First-principles data

At the r2SCAN level, the Cu_Si substitutional defect at the (111) twin boundary in MnP-type NiSi (substituting for Si 1.6 Å from the boundary plane, one solute atom per 1.14 nm²) (remark: not checked against measurements) shows a segregation energy from a substitutional site in bulk NiSi (negative if bound) of 0.32 eV.
According to r2SCAN, an In atom (bonded to 5 O; to 6 O without the defect; 2.54 Å from the defect) at an O vacancy (charge +2; the missing O was bonded to 2 In and 1 Zn; nearest metals Zn at 2.3 Å, In at 2.5 Å, In at 2.9 Å, Zn at 3.2 Å and In at 3.2 Å) in amorphous In-Zn mixed oxide with a molar In-to-Zn ratio of 5:1 (remark: not checked against measurements; a learned potential made the glass; without the cell's charged background, about 0.2 eV higher per unit of positive charge; with the core hole its sign may differ) has an initial-state In 1s binding-energy shift (relative to its element's mean in the defect-free film) of 0.51 eV and an initial-state In 1s binding-energy shift (relative to the same atom without the defect) of 0.53 eV.